Ti₃Nb₂Ru₅ (P4/mmm, tetragonal)
functional: HSE06 hybrid DFT
electronic density of states near the Fermi level (within about 0.2 eV): 0.381 states/eV per atom

CrMnIrSi (110) surface (F-43m, cubic), film thickness 8.2 Å
functional: r2SCAN meta-GGA
remark: doubtful
electronic density of states near the Fermi level (within about 0.2 eV): 0.472 states/eV per atom
spin polarisation near the Fermi level: 76.61 %
maximum local spin moment: 3.834 μB

Hf4Zr3Ti (Pmn21), (110) surface, 10.6 Å film
functional: HSE06 hybrid DFT
electronic density of states near the Fermi level (within about 0.2 eV): 0.949 states/eV per atom

Nb₄V₂Mo₃ (10-10) surface (P-3m1, trigonal), film thickness 11.6 Å
functional: HISS
electronic density of states near the Fermi level (within about 0.2 eV): 0.751 states/eV per atom

Zr3GaN (Cmcm), (110) surface, 12.9 Å film
functional: r2SCAN meta-GGA
electronic density of states near the Fermi level (within about 0.2 eV): 0.737 states/eV per atom

MoPt₃ (110) surface (Pmmm, orthorhombic), film thickness 6.8 Å
functional: r2SCAN+SOC
electronic density of states near the Fermi level (within about 0.2 eV): 0.841 states/eV per atom

Ag₅In₂Sn₂ (001) surface (P-1, triclinic), film thickness 11.2 Å
functional: optPBE-vdW
electronic density of states near the Fermi level (within about 0.2 eV): 0.332 states/eV per atom

VCo₅ (Cmmm, orthorhombic)
functional: SCAN+rVV10
remark: doubtful
electronic density of states near the Fermi level (within about 0.2 eV): 0.664 states/eV per atom
spin polarisation near the Fermi level: -56.89 %
maximum local spin moment: 1.711 μB

YNiIn (P-62m), (10-10) surface, 19.1 Å film
functional: GGA-PBEsol
electronic density of states near the Fermi level (within about 0.2 eV): 0.846 states/eV per atom

Mn₂ZnC (11-20) surface (R-3m, rhombohedral), film thickness 8.4 Å
functional: HSE06 hybrid DFT
electronic density of states near the Fermi level (within about 0.2 eV): 0.347 states/eV per atom
spin polarisation near the Fermi level: -25.05 %
maximum local spin moment: 3.310 μB

CuZn₃Ga (010) surface (Cmcm, orthorhombic), film thickness 5.7 Å
functional: HSE06 hybrid DFT
remark: doubtful
electronic density of states near the Fermi level (within about 0.2 eV): 0.214 states/eV per atom

Ti3C2N (Immm), (010) surface, 4.3 Å film
functional: HSE06 hybrid DFT
electronic density of states near the Fermi level (within about 0.2 eV): 0.199 states/eV per atom